Calculated properties

formula	space group	case	method	remark	result
hydroxylated monoclinic HfO2(-111) surface (2.3 terminal OH/nm², 2.3 bridging OH/nm²)	-	C atom (in C12H15HfO; bonded to H, 2 C and Hf; one of 8 alike) of the adsorbed product of the step O-Hf(MeCp)2(OMe)* + H2O → O-Hf(MeCp)2(OH)* + MeOH (earlier: Hf(MeCp)2Me(OMe) binds at O-H and loses Me as CH4), coverage 0.76 per nm²	r2SCAN ΔSCF on r2SCAN+rVV10 geometries	not checked against measurements; the product may have lower forms	core-level C 1s binding-energy shift (relative to C bonded to H, 2 C and Hf in gaseous Hf(MeCp)2Me(OMe), a mean over 4 such atoms) -0.05 eV; initial-state part of the C 1s shift (relative to C bonded to H, 2 C and Hf in gaseous Hf(MeCp)2Me(OMe), a mean over 4 such atoms) 0.82 eV; final-state (screening) part of the C 1s shift (relative to C bonded to H, 2 C and Hf in gaseous Hf(MeCp)2Me(OMe), a mean over 4 such atoms) -0.87 eV
α-Al2O3	R-3c	Si on Al's site next to Y on Al's site, charge 0, spin 1/2, about C3 symmetry, nucleus: O with 1 Si at 1.71 Å and 3 Al at 1.90 to 2.11 Å, 1.71 Å from the atom with the most spin, mean of 3 alike	DD-PBE0 on HSE06 geometries	this charge is never the stable one; the sign means little, as η is near 1	¹⁷O quadrupole coupling constant -3.35 MHz
α-cristobalite SiO2(101) surface with 4.9 single silanol groups per nm²	-	loss peak (mostly the Si-O stretch of O bonded to Mo and Si) in the infrared difference spectrum (after less before, reacting groups only, field normal to the surface, 20 cm-1 line width) of the step O-Mo(NMe2)3* → O-MoH(NMe2)2* + MeN=CH2 (earlier: Mo(NMe2)4 binds at O-H and loses NMe2 as HNMe2), 1.6 nm² cell	r2SCAN+rVV10	not checked against measurements; the product may have lower forms	IR intensity loss per cell (equivalent single line of the same peak height) 330 km/mol
reaction Ru(C2H5)Cp(CO)2* → Ru(C2H5)(CO)2* + (Cp)* on Ru(10-15) precovered with 4.1 C2H5 per nm²	-	1.69 nm² cell	harmonic transition-state theory on RPBE//rev-vdW-DF2	the barrier may be far too high, as the path may not begin at the reactant's lowest pose; the saddle has no imaginary mode on a rigid slab; any barrier to entering the layer is left out; DFT didn't follow the whole path; may be too fast, as any rise to the separated fragments isn't counted	log10 of the reactive sticking coefficient at 300 °C, neglecting site blocking by the layer -27.9
cubic yttria	-	Sb incorporated on the Y sublattice (Sb_Y), in its lowest form at each charge	DFT-r2SCAN	its two charges lie on unlike sites or axes; not checked against measurements	(−2/0) transition level above the valence band 3.73 eV; pressure coefficient of ε(0/-2) − EV 38 meV/GPa; pressure coefficient of the energy separation from the (0/-2) level up to the CBM -11 meV/GPa
pristine tungsten (110) substrate	-	C atom (bonded to 2 C and N, and to W of the surface; C-C 1.42 to 1.46 Å, C-N 1.44 Å, C-surface W 2.43 Å) of intact adsorbed benzotriazole, coverage 0.88 per nm²	r2SCAN+rVV10	-	vertical distance above the highest heavy atom of the adsorbate-free surface 2.1 angstrom
cubic silicon	Fd-3m	Ge on Si's site at the perfect 60° dislocation, Burgers vector 1/2⟨110⟩, line along ⟨110⟩, glide plane (111), core structure: glide set, with a 5/7 ring and its core atoms paired along the line, one defect per 15.4 Å of line	DFT-r2SCAN	this method missed its lab check; the clean dislocation would itself be charged	defect–dislocation binding energy for q = 0, positive for attraction 0.16 eV
amorphous Ga-Zn oxide (Ga:Zn = 2:1)	-	O atom (bonded to 2 Ga and 1 Zn; 3.34 Å from the defect) at an O vacancy (charge 0; the missing O was bonded to 2 Ga and 1 Zn; nearest metals Zn at 1.5 Å, Ga at 1.6 Å, Ga at 1.8 Å, Ga at 3.1 Å and Ga at 3.3 Å)	HSE06 on r2SCAN geometries	such values missed their lab check; a learned potential made the glass	oxygen-17 quadrupolar coupling C_Q 4.83 MHz